First-principles data

Ba2HfZrSe6 (space group Fm-3m) by r2SCAN+rVV10 -> average volume of barium atoms by Bader partitioning 29.4 Å³, average volume of hafnium atoms by Bader partitioning 12.6 Å³, average volume of zirconium atoms by Bader partitioning 12.8 Å³, average volume of selenium atoms by Bader partitioning 33.4 Å³
monoclinic germanium(IV) sulfate (space group C2/m) by r2SCAN+rVV10 -> electron density-of-states effective mass 0.94 m_e, effective density of states in the conduction band at 300 K 2.3e+19 cm⁻³, splitting between the lowest and second-lowest conduction bands 3.79 eV, valence-band hole effective mass 7.2 m_e, hole DOS mass m<sub>dh</sub> 10 m_e, 300 K effective density of valence-band states N<sub>V</sub> 8.1e+20 cm⁻³
monoclinic Zr<sub>2</sub>Pd<sub>4</sub>Zn<sub>3</sub> (space group C2/m) by r²SCAN -> zirconium electric field gradient (V<sub>zz</sub>) 4.36 ×10²¹ V/m², EFG asymmetry parameter η at the Zr site 0.22, Zr NQCC (absolute value) 18.5 MHz, highest zero-field quadrupole resonance frequency of the Zr nuclei 5.51 MHz
hexagonal CaPd<sub>4</sub>Al<sub>6</sub> (space group P-6m2) by r²SCAN -> DOS at the Fermi level 0.31 per eV per atom
Sc3SeI4Cl3 (space group P3m1) by r2SCAN+rVV10 -> average volume of scandium atoms by Bader partitioning 10.7 Å³, average volume of selenium atoms by Bader partitioning 36.8 Å³, average volume of iodine atoms by Bader partitioning 45.0 Å³, average volume of chlorine atoms by Bader partitioning 33.1 Å³
trigonal EuAt<sub>2</sub> (space group P-3m1) by r2SCAN+rVV10 -> electron density-of-states effective mass 2.8 m_e, effective density of states in the conduction band at 300 K 1.2e+20 cm⁻³, ΔE to next CB (same spin) 0.55 eV, valence-band hole effective mass 17 m_e, hole DOS mass m<sub>dh</sub> 15 m_e, 300 K effective density of valence-band states N<sub>V</sub> 1.4e+21 cm⁻³
trigonal TlLaMgBr<sub>6</sub> (space group P-31c) by r2SCAN+rVV10 -> Tl 6s electron count per atom (filled states) 2.0, VBM-referenced center of mass of the occupied Tl 6s partial DOS -3.28 eV, Tl 6p electron count per atom (filled states) 0.8, La 5d electron count per atom (filled states) 1.6, La 4f electron count per atom (filled states) 0.2, VBM-referenced center of mass of the occupied La 4f partial DOS -1.32 eV
cubic Sr<sub>6</sub>HfO<sub>8</sub> (space group Fm-3m) by r²SCAN -> bulk-to-shear modulus ratio 1.59, longitudinal sound velocity v<sub>L</sub> 5.70 km/s, transverse speed of sound 3.33 km/s, average sound speed v<sub>avg</sub> 3.70 km/s, T<sub>D</sub> 425 K, minimal lattice thermal conductivity (k<sub>min</sub>) 1.0 W/mK